Simulation summary

the reaction ZrCp2* → Zr(Cp)* + (Cp)* on Si-terminated ZrSi2(021) (axes c < a < b) | rev-vdW-DF2 (remark: DFT didn't follow the whole path) | breaking Zr-C bond distance at the TS: 3.54 angstrom | magnitude of the TS imaginary frequency with the slab atoms held fixed: 73 1/cm | net atomic Bader charges summed over the adsorbate in the transition state: 0.33 e | change in forward activation energy on including zero-point energy: -0.07 eV